At the PBEsol level, orthorhombic nickel germanide shows a DOS within ~0.4 eV of EF of 0.315 states/eV per atom.
At the BLYP level, VTaZrSi₆ in P2 shows a formation energy from the elements of -0.14 eV/atom.
At the r2SCAN+rVV10 level, SnWS₂Se₂ in P3̄m1 (using the VSnS₂Se₂ cell parameters) shows an average distance from each atom to its closest neighbor of 2.558 Å and an average distance from the W site to its 6 nearest neighbors of 2.572 Å.
At the TM level, PdZn₄La in F4̄3m shows a DOS within ~0.2 eV of EF of 0.614 states/eV per atom.
According to SevenNet-0 (machine-learned potential), MgSr₂BaO in P4/mmm has an atomic volume of 31.6 Å3/atom.
According to PET-OMat-S (machine-learned potential), InGa3N3As in Cm (+1% biaxial strain in the (010) plane) has a total energy per atom referenced to zero strain of 1.827 meV/atom and a half-trace of the in-plane stress tensor (compression negative) of 1.915 GPa.
At the PBEsol level, anti-ReO3 copper nitride (biaxial ε∥ = +2.4%, (110) plane) shows a total energy per atom referenced to zero strain of 7.854 meV/atom and a half-trace of the in-plane stress tensor (compression negative) of 3.953 GPa.
According to r2SCAN+D4, Al₂InP₂As in I4̄m2 (biaxial ε∥ = -1.5%, (110) plane) has a total energy per atom referenced to zero strain of 3.883 meV/atom and a half-trace of the in-plane stress tensor (compression negative) of -1.845 GPa.
At the PBEsol level, Ni₁₀PtFe in C2/m (-2.4% [010] uniaxial strain) shows a DOS within ~0.4 eV of EF of 1.270 states/eV per atom, a spin polarization around the Fermi energy of -56.79 %, a largest on-site spin moment of 2.919 μB, a total energy per atom referenced to zero strain of 3.289 meV/atom and an axial stress under uniaxial loading (tensile positive) of -3.910 GPa.
At the MACE-MPA-0 (machine-learned potential) level, CaKCsBrI₃ in Imm2 shows a lowest q = 0 optical phonon frequency ν_opt (minus sign if imaginary) of -25.01 cm-1.
At the optB88-vdW level, Sc2PAs in R-3m shows a formation energy from the elements of -1.56 eV/atom.
According to PBEsol, ordered Cu₂SnSe₁.₅S₀.₅Te in P1 has a formation energy from the elements of -0.20 eV/atom.
At the HSE06 level, CuPt₄Ta₃ in Pmmm shows an atomic volume of 15.5 Å3/atom.
At the r2SCAN level, ZnMg₃Cd₂Te₆ in P1 shows an electron effective mass of 0.16 mₑ.
According to HSE06, In2SSe2 in C2/m has a calculated bandgap energy of 1.22 eV.
At the r2SCAN+D4 level, Al₂MgSe₄ in I4̄2m shows a hole effective mass mh* harmonically averaged over directions of 1.006 mₑ and an energy relative to the P4̄2m phase of 0.02 meV/atom.
At the HSE06 level, ZnCaP in C2/m (+1% [010] uniaxial strain) shows an a of 9.820 Å, a b of 4.114 Å, a lattice constant c of 6.504 Å, a ρ of 3.511 g/cc, an average distance from each atom to its closest neighbor of 2.625 Å and a shortest center-to-vertex distance in the Ca coordination polyhedron of 2.873 Å.
According to optB88-vdW, PtHf₂Se₆ in P3̄m1 has an atomic volume of 24.5 Å3/atom.
According to PET-OMat-S (machine-learned potential), Co3NiV2Si6 in Fmm2 has an atomic volume of 13.2 Å3/atom.
According to PBEsol, ordered Cd₀.₇₅Hg₀.₂₅Se in P4̄3m has an atomic volume of 28.4 Å3/atom.
At the HSE06 level, MnVRb₂F₆ in Fm3̄m shows a largest on-site spin moment of 4.473 μB.
At the AM05 level, Pt₂B in Pnnm shows a DOS within ~0.2 eV of EF of 0.244 states/eV per atom.
At the rVV10 level, Y₂CBr₂ in R3̄m (shear strain of +1.2% between the [112̄0] and [0001] directions) (remark: without LO-TO splitting) shows an ω_max(Γ) of 488 cm-1.
At the AM05 level, Al₄N₃P in Cm (shear strain of +1.5% between the [010] and [100] directions) shows a calculated bandgap energy of 0.30 eV.